Fe₃Co (space group Immm) by r2SCAN -> magnetisation 2.51 T, spin polarisation at Fermi level -24 % [experiment: Fe3Co (phase not stated): saturation magnetisation = 2.504 T (298 K)]
KPtF₆ (space group R3̄) by r2SCAN -> magnetisation 0.10 T, spin polarisation at Fermi level -100 %
Cs2RbUF8 (space group I-4m2) by r²SCAN+U -> magnetisation 0.046 T
Ti₆InBi (space group Pm3̄) by r2SCAN -> magnetisation 0.54 T, spin polarisation at Fermi level -7 %
Y₃Co₇Cu₂ (space group R3̄m) by r2SCAN -> magnetisation 0.57 T, spin polarisation at Fermi level -19 %
Eu₂ZnSi₂O₇ (space group P4̄2₁m) by r2SCAN -> magnetisation 0.99 T, spin polarisation at Fermi level 97 %
Ce₂Co₃Ge₅ (space group Ibam) by r2SCAN -> magnetisation 0.007 T, spin polarisation at Fermi level 54 %
KSrUBr₆ (space group P3̄1c) by r²SCAN+U -> magnetisation 0.097 T
ordered NbTe₀.₅Se₁.₅ (space group P6̄m2) by r²SCAN+rVV10 -> magnetisation 0.14 T, spin polarisation at Fermi level -39 %
AgAl₂O(BO₃)₂ (space group C2) by r2SCAN -> magnetisation 0.076 T
Li₂CaNbF₈ (space group I4̄) by r2SCAN -> magnetisation 0.087 T
Li₂CaUCl₈ (space group P1̄) by r²SCAN+U -> magnetisation 0.070 T
La₄RuGe (space group C2/c) by r2SCAN -> magnetisation 0.032 T, spin polarisation at Fermi level -11 %
RaVF₆ (space group C2/m) by r²SCAN+U -> magnetisation 0.098 T
Tl₂U₃SbO₁₂ (space group C2/m) by r²SCAN+U -> magnetisation 0.035 T
RhPd2Pt2 (space group C2/m) by r2SCAN -> magnetisation 0.42 T, spin polarisation at Fermi level -3 %